DFT results

Crystal	Space group	System	Functional	Remark	Result
the reaction cyclo[CH2CH2CH2CH2CHCH]* → cyclo[CH2CH2CH2CHCHCH]* + H* on Si-terminated tetragonal WSi2(112)	-	-	RPBE//rev-vdW-DF2	not checked against measurements	ΔrE for separately adsorbed species -0.16 eV
B4 zinc(II) oxide	-	O-site C (CO), charge +1, spin 3/2, about C3v symmetry, nucleus: Zn with 4 O at 1.96 to 1.99 Å, 3.81 Å from the atom with the most spin, mean of 6 alike	PBEsol on HSE06 geometries	this charge is never the stable one	spin-up minus spin-down electron count in the atom's Voronoi cell 0.000 electrons
gaseous AsH2(OEt)	-	name: ethoxyarsine	ωB97M-V//ωB97X-D3(BJ)	-	cation relaxation energy (E_relaxed − E_neutral geometry) -1.09 eV
OH-terminated amorphous SiO₂ (4.1 OH nm⁻²)	-	C atom (in C5H13O2Si; bonded to 3 H and C) of the adsorbed product of the step O-H* + Si(nPr)(OMe)3 → O-Si(nPr)(OMe)2* + MeOH, coverage 0.69 per nm²	r²SCAN ΔSCF on r²SCAN+rVV10 geometries	its lab check passed, but had no case like this; one small patch, and a learned potential made the glass; the surface is metastable, as it has a lower form; the product may have lower forms	C 1s binding energy (referenced to the vacuum level of the adsorbate-free surface, calibrated to one measured line) 290.69 eV
pristine RuAl (110) facet	-	surface Ru atom (bonded to 6 Al and 4 Ru, and to C and Pt of the adsorbate; 0.2 Å above the adsorbate-free surface's top heavy atom) beside reacted Pt(MeCp)Me3 (split into C8H12Pt (on Al and Ru), CH3 (on Al and Ru) and H (on Ru)), coverage 1.00 per nm²	r²SCAN+rVV10	other products may be lower	shortest Ru–Al bond length 2.56 Å; maximum Ru–Al bond length 2.76 Å; d_min(Ru–Ru) 2.95 Å; maximum Ru–Ru bond length 3.14 Å; bond length between surface Ru and adsorbate C 2.33 Å; bond length between surface Ru and adsorbate Pt 2.74 Å
the reaction SiHF* → SiF* + H* on Si/Ti-terminated Ti5Si3(0001)	-	-	RPBE//rev-vdW-DF2	not checked against measurements; the program warned about an electronic state; its magnetic state may differ from rev-vdW-DF2's	ΔrE for separately adsorbed species -0.67 eV
single gas-phase pair of neutral Al and Ga atoms	-	lowest electronic state found, spin-unrestricted	scalar-relativistic r²SCAN	-	expectation value of S² at a separation of 1.1 Å 2.02; expectation value of S² at a separation of 1.2 Å 2.02; expectation value of S² at a separation of 1.3 Å 2.02; expectation value of S² at a separation of 1.4 Å 2.02; expectation value of S² at a separation of 1.5 Å 2.03; expectation value of S² at a separation of 1.6 Å 2.03
thermal ALD of Ru on Ru(10-15) from Ru(CH2CHCHCH2)(PhEt), then O2, then H2	-	doses: 10 Pa for 2 s then 100 Pa for 10 s then 100 Pa for 10 s, with 5 s purges, PhEt: ethylbenzene	a mean-field microkinetic model on rev-vdW-DF2 (worse than guessing on published processes)	this model missed its lab check; every site acts as a step edge in the model; the precursor already loosens a ligand as it lands; the model has no sink for the precursor's carbon, so any that stays limits growth; by-products leave only because the model's crowding weakens their binding; self-limited growth	net growth per cycle of ruthenium at a deposition temperature of 200 °C 4.2 atoms/nm²; net growth per cycle of ruthenium at a deposition temperature of 300 °C 3.5 atoms/nm²; net growth per cycle of ruthenium at a deposition temperature of 400 °C 2.1 atoms/nm²
InAs (F-43m) with Be on 3.7% of the In sites (6.6×10²⁰ cm⁻³)	-	periodic array of neutral dopants, at the undoped r2SCAN+rVV10 lattice, no spin-orbit coupling	TASK on r²SCAN geometries	not checked against measurements	VBM shift upon doping, with host-core alignment 0.033 eV; spectral weight retained by the valence band edge 98 %; Be character of the VBM 0.2 %; change in CBM energy due to doping, with the host atom cores as reference 0.078 eV; unfolded weight at the conduction band edge Ec 99 %; Be share of the CB edge 1.2 %
freestanding (111)-oriented HfO₂ thin film 5 cation layers thick, cut from the ferroelectric orthorhombic Pca2_1 phase	-	polar axis c, with 5 H2O taken up on each face per 45 Å² cell	r²SCAN on r²SCAN+rVV10 geometries	the same calculation in r2SCAN+rVV10 missed its lab check; includes the effect of the field from its faces' net charge	total-energy change on adsorption per H₂O added to the pristine slab (negative if stabilizing) -1.070 eV
amorphous InGaZnO₄ with OH (rearranged, 6.9 HCl adsorbed per nm²)	-	1.16 nm² cell	r²SCAN+rVV10	a rebuilt layer, which a real surface needn't reach; one patch of a glass that a learned potential made	pre-modification mean Bader charge of surface Ga that becomes bonded to 1 added Cl 1.92 e; final-state mean Bader charge of surface gallium bonded to 1 added Cl 1.89 e; average initial length of the Ga–O back bonds left unbroken by the modification, for surface Ga atoms that bond to 1 added Cl 1.843 Å; mean Ga–O back-bond length after modification, intact back bonds of surface Ga bonded to 1 added Cl 1.860 Å
Ti(NMe2)4 adsorbed on 4H-SiC(0001), with one OH on each top Si atom	-	coverage 1.02 per nm², intact	ωB97M-V//r²SCAN+rVV10	not checked against measurements; an idealized termination	Ead (negative values indicate attraction to the surface) -0.82 eV
SiFCH₃(a) → CH₃(a) + SiF(a) at the Si-terminated Mo₃Si(110) surface	-	-	harmonic transition-state theory on r²SCAN+rVV10//rev-vdW-DF2	the same calculation in rev-vdW-DF2 missed its lab check on barriers	lg(k_fwd/s⁻¹) at 200 °C 1.5; lg(k_fwd/s⁻¹) at 300 °C 3.4; lg(k_fwd/s⁻¹) at 400 °C 4.8; log10 kb (s⁻¹ per site, unit coverages) at 300 °C 4.3
CH₃CHOH* dissociation to CH₃CHO* + H* at the (111) surface of iridium	-	-	RPBE//rev-vdW-DF2	-	ETS − EIS, with the adsorbed reactant as initial state 0.75 eV
the gas-phase reaction NbCp(CO)4 → Nb(CO)4 + Cp	-	-	CCSD(T)//PBE0-D3(BJ)	not checked against measurements	reaction enthalpy ΔrH at T = 298 K 482.2 kJ mol⁻¹
pristine Cu(111)	-	tetrakis(tert-butoxo)hafnium adsorbed on a full inhibitor layer of aniline (bound by aniline → C6H6N* + ½ H2; 5.4 per nm²), less one molecule per cell,, 1.48 nm² cell	r²SCAN+rVV10	-	minimum O(molecule)–H(inhibitor) distance 2.51 Å; height of the precursor Hf atom above the topmost heavy atom of the undisturbed layer 3.9 Å; net QTAIM (Bader) charge of the adsorbed species 0.00 e
the gas-phase reaction SeH(iBu) → SeH2 + Me2C=CH2	-	-	CCSD(T)//PBE0-D3(BJ)	not checked against measurements	reaction enthalpy ΔHr at T = 298 K 67.0 kJ mol⁻¹
amorphous In-Ga-Zn-O (In:Ga:Zn = 1:2:1)	-	O atom (bonded to 2 In and 1 Ga; 2.89 Å from the defect) at an O vacancy holding one H (charge +1; as H on metal; the missing O was bonded to 1 In, 1 Ga and 1 Zn; nearest metals Ga at 1.7 Å, Zn at 1.9 Å, In at 2.9 Å, Zn at 3.5 Å and Ga at 3.5 Å)	r2SCAN	such values missed their lab check; a learned potential made the glass; includes a lasting rearrangement of the glass	¹⁷O quadrupole coupling constant (C_Q) 4.66 MHz; quadrupolar asymmetry parameter ηQ 0.17
Al₂O₃ (amorphous, 7.2 surface F per nm²)	-	Si atom (bonded to H and 3 N) of intact adsorbed SiH(NMe2)3, coverage 0.90 per nm²	PBEsol ΔSCF on r²SCAN+rVV10 geometries	not checked against measurements; one small patch, and a learned potential made the glass; the surface is metastable, as it has a lower form	core-level Si 2p3/2 binding-energy shift (relative to Si bonded to H and 3 N in gaseous SiH(NMe2)3) 1.45 eV
dangling bond on an In atom bonded to two As and one O, close to the interface of In-terminated InAs(001) with HfO₂	-	0.2 Å into the InAs from interface 1, the upper cation-terminated (001) face of InAs against HfO2	HISS	one site in one model; shallow levels aren't counted	stable charge state q for EF anywhere in the InAs band gap 1 e
Hf₉Ni₁₁	I4/m, tetragonal	r2SCAN structure	r²SCAN+SOC	-	average Fermi velocity 2.52 ×10⁵ m/s
Cp(ads) → cyclo[CCHCHCHCH](ads) + H(ads) on RhAl(110) (Al/Rh termination)	-	-	r²SCAN+rVV10//rev-vdW-DF2	the same calculation in rev-vdW-DF2 missed its lab check	ETS − EIS, with the adsorbed reactant as initial state 0.98 eV
gas-phase reaction Al(SiMe3)Cl2 → AlCl2 + SiMe3	-	-	r²SCAN-D4//PBE0-D3(BJ)	not checked against measurements	bond dissociation enthalpy at 298 K 274.9 kJ mol⁻¹
diamond-cubic germanium	-	H interstitial (Hᵢ), at the measured lattice, charge -1, atom: Ge with 1 H at 1.66 Å and 4 Ge at 2.43 to 2.74 Å, 1.7 Å from the defect	HSE06 ΔSCF on r²SCAN geometries	such values missed their lab check; one k-point can split like atoms by about 0.3 eV	EB(Ge 2p) − EB(Ge 2p, perfect crystal) -0.48 eV